Computed values

We ran r²SCAN on amorphous Sc0.8B0.2O1.5 on InGaAs2 (remark: a learned potential made the glass; this method failed its lab check) and found that its mass density of the insulator is 3.402 g/cm³ and its relative permittivity of the insulating film at optical frequencies is 3.839. When amorphous Ti0.8Y0.2O1.9 on Si is calculated with r²SCAN (remark: a learned potential made the glass; this method failed its lab check), the mass density of the insulator is 3.843 g/cm³ and the relative permittivity of the insulating film at optical frequencies is 4.634. We ran r²SCAN on amorphous Ca0.9Zn0.1O1 on Si (remark: a learned potential made the glass; this method failed its lab check) and found that its mass density of the insulator is 3.165 g/cm³ and its relative permittivity of the insulating film at optical frequencies is 3.409. When the GaN–a-GaNbO₄ interface is calculated with r²SCAN (remark: a learned potential made the glass), the mass density of the insulator is 4.200 g/cm³ and the relative permittivity of the insulating film at optical frequencies is 3.616. When the single-layer WS₂–a-Sc₀.₇Zn₀.₃O₁.₃₅ interface is calculated with r²SCAN (remark: a learned potential made the glass; this method failed its lab check), the mass density of the insulator is 4.191 g/cm³ and the relative permittivity of the insulating film at optical frequencies is 4.158. We ran r²SCAN on the single-layer MoTe₂–a-TiO₂ interface (remark: a learned potential made the glass; this method failed its lab check) and found that its mass density of the insulator is 3.211 g/cm³ and its relative permittivity of the insulating film at optical frequencies is 4.547. We ran r²SCAN on amorphous Al0.7Si0.3N1.1 on 4H-SiC (remark: a learned potential made the glass) and found that its mass density of the insulator is 2.950 g/cm³ and its relative permittivity of the insulating film at optical frequencies is 4.165. When the GaN–a-Al₀.₈Mg₀.₂O₁.₄ interface is calculated with r²SCAN (remark: a learned potential made the glass), the mass density of the insulator is 2.905 g/cm³ and the relative permittivity of the insulating film at optical frequencies is 2.667. We ran r²SCAN on the Si–a-Ca₀.₈Si₀.₂O₁.₂ interface (remark: a learned potential made the glass; this method failed its lab check) and found that its mass density of the insulator is 2.894 g/cm³ and its relative permittivity of the insulating film at optical frequencies is 2.987. When the Ga₂AsSb–a-Al₀.₇Nb₀.₃O₁.₈ interface is calculated with r²SCAN (remark: a learned potential made the glass; this method failed its lab check), the mass density of the insulator is 3.362 g/cm³ and the relative permittivity of the insulating film at optical frequencies is 3.110. When the GaN–a-Sc₀.₈B₀.₂O₁.₅ interface is calculated with r²SCAN (remark: a learned potential made the glass), the mass density of the insulator is 3.402 g/cm³ and the relative permittivity of the insulating film at optical frequencies is 3.839. We ran r²SCAN on the GaN–a-Sr₀.₇Y₀.₃O₁.₁₅ interface (remark: a learned potential made the glass) and found that its mass density of the insulator is 4.418 g/cm³ and its relative permittivity of the insulating film at optical frequencies is 3.392. When amorphous Al0.9Hf0.1O1.55 on 4H-SiC is calculated with r²SCAN (remark: a learned potential made the glass), the mass density of the insulator is 3.883 g/cm³ and the relative permittivity of the insulating film at optical frequencies is 2.891. We ran r²SCAN on the GaN–a-Ti₀.₉Hf₀.₁O₂ interface (remark: a learned potential made the glass) and found that its mass density of the insulator is 3.774 g/cm³ and its relative permittivity of the insulating film at optical frequencies is 4.511. When the single-layer MoS₂–a-Ti₀.₈Si₀.₂O₂ interface is calculated with r²SCAN (remark: a learned potential made the glass; this method failed its lab check), the mass density of the insulator is 2.712 g/cm³ and the relative permittivity of the insulating film at optical frequencies is 3.551. When amorphous Ti0.9Ta0.1O2.05 on monolayer MoSe2 is calculated with r²SCAN (remark: a learned potential made the glass; this method failed its lab check), the mass density of the insulator is 3.659 g/cm³ and the relative permittivity of the insulating film at optical frequencies is 4.403.